Computed values

| Formula | Space group | Method | Remark | Result | observed |
|---|---|---|---|---|---|
| intermetallic PdZnIn4 | #123 | r2SCAN | metallic, and in good metals electrons carry most of the heat | electronic thermal conductivity LσT at 300 K (Wiedemann–Franz) 88 W m⁻¹ K⁻¹; Pugh's ductility index (B/G) 2.45; longitudinal elastic wave velocity (vl) 3.61 km/s; vt 1.86 km/s; average sound speed v_avg 2.08 km/s; Debye characteristic temperature 220 K; theoretical minimum κL 0.51 W m⁻¹ K⁻¹ | - |
| tin telluride Sn5Te6 | #166 | r²SCAN+rVV10 | metallic, and in good metals electrons carry most of the heat | electronic thermal conductivity at 300 K from the Wiedemann–Franz law (r2SCAN) 6.7 W m⁻¹ K⁻¹; Pugh's ductility index (B/G) 2.90; longitudinal elastic wave velocity (vl) 2.87 km/s; vt 1.40 km/s; average sound speed v_avg 1.57 km/s; Debye characteristic temperature 147 K; theoretical minimum κL 0.31 W m⁻¹ K⁻¹ | - |
| ordered W0.25Mo0.75 | #223 | r2SCAN | metallic, and in good metals electrons carry most of the heat | electronic thermal conductivity LσT at 300 K (Wiedemann–Franz) 38 W m⁻¹ K⁻¹; Pugh's ductility index (B/G) 2.45; longitudinal elastic wave velocity (vl) 5.92 km/s; vt 3.04 km/s; average sound speed v_avg 3.41 km/s; Debye characteristic temperature 403 K; theoretical minimum κL 1.1 W m⁻¹ K⁻¹ | - |
| intermetallic Ti2Al3 | #83 | r2SCAN | metallic, and in good metals electrons carry most of the heat | electronic thermal conductivity LσT at 300 K (Wiedemann–Franz) 26 W m⁻¹ K⁻¹; Pugh's ductility index (B/G) 1.36; longitudinal elastic wave velocity (vl) 7.97 km/s; vt 4.85 km/s; average sound speed v_avg 5.36 km/s; Debye characteristic temperature 634 K; theoretical minimum κL 1.6 W m⁻¹ K⁻¹ | - |
| intermetallic RuPt | #129 | r2SCAN | metallic, and in good metals electrons carry most of the heat | electronic thermal conductivity LσT at 300 K (Wiedemann–Franz) 79 W m⁻¹ K⁻¹; Pugh's ductility index (B/G) 2.04; longitudinal elastic wave velocity (vl) 5.37 km/s; vt 2.92 km/s; average sound speed v_avg 3.26 km/s; Debye characteristic temperature 399 K; theoretical minimum κL 1.1 W m⁻¹ K⁻¹ | - |
| V2CAs MAX phase | - | r2SCAN | metallic, and in good metals electrons carry most of the heat | electronic thermal conductivity LσT at 300 K (Wiedemann–Franz) 25 W m⁻¹ K⁻¹; Pugh's ductility index (B/G) 1.66; longitudinal elastic wave velocity (vl) 7.64 km/s; vt 4.41 km/s; average sound speed v_avg 4.90 km/s; Debye characteristic temperature 641 K; theoretical minimum κL 1.8 W m⁻¹ K⁻¹ | Debye temperature = 444 K (211 MAX phase, calorimetric) |
| niobium arsenide Nb7As4 | #12 | r2SCAN | metallic, and in good metals electrons carry most of the heat | carrier thermal conductivity LσT at 300 K calculated with PBEsol 6.8 W m⁻¹ K⁻¹; Pugh's ductility index (B/G) 2.04; longitudinal elastic wave velocity (vl) 6.12 km/s; vt 3.33 km/s; average sound speed v_avg 3.72 km/s; Debye characteristic temperature 430 K; theoretical minimum κL 1.1 W m⁻¹ K⁻¹ | - |
| nickel tantalum sulfide NiTa3S6 | #182 | r2SCAN | metallic, and in good metals electrons carry most of the heat | carrier thermal conductivity LσT at 300 K calculated with PBEsol 6.1 W m⁻¹ K⁻¹; Pugh's ductility index (B/G) 1.39; longitudinal elastic wave velocity (vl) 4.89 km/s; vt 2.97 km/s; average sound speed v_avg 3.28 km/s; Debye characteristic temperature 377 K; theoretical minimum κL 0.90 W m⁻¹ K⁻¹ | - |